First-principles data

GeH2Cl2 + AlH3 → GeH3Cl + AlH2Cl ligand-exchange transition state in the gas phase, on the singlet potential energy surface / ωB97X-D3(BJ) / magnitude of the imaginary frequency: 238 cm-1 / Ge-Al distance (additional bond between the two reactants): 2.97 Å / Ge-Al Mayer bond order (additional bond between the two reactants): 0.19 / total Hirshfeld charge on the first reactant's atoms: 0.04 e
monoclinic ZrO2 (No. 14), strontium-for-zirconium substitution (Sr_Zr), net magnetization 1 μB (q = +1), 0 μB (q = 0) / DD-r2SCAN (remark: the same atoms are lower as another defect; such values missed their lab check) / vertical emission energy if radiative (electron capture at charge +1): 3.39 eV